{"formula": "3R-MoSSe", "sg": "R3m", "xc": "DFT (LDA)", "computed smallest direct gap [eV]": 1.643}